Calculated properties

Np₂NaCl₈ (space group #12) was studied in r2SCAN+U, where its mean Bader charge (Na) equals 0.90 e, its mean Bader charge (Np) equals 2.27 e and its mean Bader charge (Cl) equals -0.68 e.
Al₉RhBa (space group #194) was studied in r2SCAN, where its mean Bader charge (Ba) equals 1.12 e, its mean Bader charge (Rh) equals -4.82 e and its mean Bader charge (Al) equals 0.41 e.
Within r2SCAN, SnTaTiC (space group #187) is found to have a mean Bader charge (Ti) of 1.49 e, a mean Bader charge (Ta) of 1.32 e, a mean Bader charge (Sn) of -0.77 e and a mean Bader charge (C) of -2.04 e.
InLa₇ (space group #225) was studied in r2SCAN, where its mean Bader charge (La) equals 0.22 e and its mean Bader charge (In) equals -1.54 e.
Within r2SCAN, InMgCa (space group #62) is found to have a mean Bader charge (Ca) of 1.34 e, a mean Bader charge (Mg) of 1.23 e and a mean Bader charge (In) of -2.57 e.
Dy5Ni2In4 (space group Pbam) was studied in r2SCAN, where its mean Bader charge (Dy) equals 1.34 e, its mean Bader charge (Ni) equals -1.30 e and its mean Bader charge (In) equals -1.03 e.
Pt₁₄RhMn (space group #38) was studied in r2SCAN, where its mean Bader charge (Mn) equals 1.10 e, its mean Bader charge (Rh) equals 0.15 e and its mean Bader charge (Pt) equals -0.09 e.
Pt₄ZrLa₂Ge₃ (space group #115) was studied in r2SCAN, where its mean Bader charge (La) equals 1.61 e, its mean Bader charge (Zr) equals 1.56 e, its mean Bader charge (Pt) equals -1.27 e and its mean Bader charge (Ge) equals 0.10 e.